Simulation summary

formula & symmetry & functional & remark & energy of mixing from La3AlC and La3AlO in the Pm-3m structure [meV/atom] \\
\hline
La6Al2CO & Fm-3m & AM05 & doubtful: it includes the strain energy of another functional's geometry & -35.87 \\